Formula	Method	Result
substitutional B on Si site 2 (1 Ti and 4 Si neighbors) in layer 2 of the a-Ti0.50Si0.50/Si interface (sample 26)	a tunnelling model on r²SCAN (VASP, relaxed)	log10 of the specific contact resistance in Ω cm² -8.63
oxygen adsorbed on Mo(110) after dosing 1000 L O2 at 300 K	kinetic Monte Carlo on BEEF-vdW (Quantum ESPRESSO)	oxygen coverage 1 ML
a Σ11(332) grain boundary in Cu with C in hole 1 and C in hole 2	PET-MAD (a learned potential)	E_seg per defect -0.0927 eV; γ_GB 0.669 J m-2; excess volume 0.400 Å
substitutional Al on Si site 2 (2 Ti and 2 Si neighbors) in layer 1 of the a-Ti0.50Si0.50/Si interface (sample 10)	r²SCAN (VASP, relaxed)	segregation energy relative to the bulk -1.13 eV; shift in the Schottky barrier for electrons 0.183 eV; excess volume introduced by the dopant 1.67 Å³
S-segregated Σ5(310) boundary in Cu (interstitial position 1)	LDA (SIESTA, unrelaxed, minimal basis)	specific resistance 0.7732 fΩ m²
sulfur-decorated Σ17(530) boundary in cobalt (second structure, solute inserted in cavity 1)	PET-OMATPES (a learned potential)	E_seg per defect -2.30 eV; γ_GB 0.464 J m-2; excess volume 0.463 Å
Σ11(113) GB in Co with interstitial B at site 1 and substitutional B at the expanded site	PET-OMATPES (a learned potential, grain ang: 16, relaxed ang: 11)	E_seg per defect -1.13 eV; γ_GB -2.97 J m-2; excess volume 1.05 Å
As-doped a-Ti0.50Si0.50/Si contact (sample 14, dopant on Si site 1 in plane 4, with 4 Si neighbors)	PET-MAD (a learned potential, unrelaxed)	segregation energy relative to the bulk 0.00533 eV
Ru (10-13) GB decorated with O on the dilated substitutional site	PET-MAD (a learned potential)	E_seg per defect -0.15 eV; excess volume 0.721 Å
B diffusion step along O-Si⁴⁺-O (site 13, θ(Si-O-Si) = 120°, 151°) in an amorphous SiO2 network with a V_O defect	r²SCAN (VASP, on a learned potential's structure)	energy difference for the hop (final minus initial) -0.502 eV; migration energy 2.41 eV
Cu Σ9(221) GB + O_i (site 1, 3× cell)	PET-MAD (a learned potential, grain ang: 18, relaxed ang: 13)	E_seg per defect -0.918 eV; excess volume 0.339 Å
Sn impurity occupying Si site 13 in the amorphous Ti0.62Si0.38 contact film on Si (sample 1, neighbouring atoms: 8 Ti and 2 Si)	PET-MAD (a learned potential, unrelaxed)	segregation energy relative to the bulk -0.0588 eV
oxygen on Pt(111) at -4.5% strain	r²SCAN (our DFT code, four layers)	O chemisorption energy at 1/4 ML -0.797 eV; oxygen adsorption energy for the coverage step from 1/4 to 1/2 ML -0.741 eV
palladium atom migrating along Si(III)-Si(III)-O at the interface of (001)-oriented silicon with SiO2 (model B, entry no. 1, Si-Si distance of 2.26 Å and Si-O-Si angle of 123 degrees) at a strain of +0.8 percent	PET-MAD (a learned potential)	energy difference for the hop (final minus initial) 1.85 eV; migration energy 2.27 eV
Σ = 9 (221) CSL boundary in rhodium whose interstitial voids 1 and 2 are occupied by Cl and Si respectively	PET-MAD (a learned potential)	E_seg per defect -1.34 eV; excess volume 1.40 Å
O-covered Be(0001) under a strain of -1.3%	PET-MAD (a learned potential)	O chemisorption energy at 1/4 ML -4.42 eV; oxygen adsorption energy for the coverage step from 1/4 to 1/2 ML -4.28 eV; differential O adsorption energy from 1/2 to 1 ML -2.35 eV; perpendicular O vibrational frequency at 1/4 ML 499 1/cm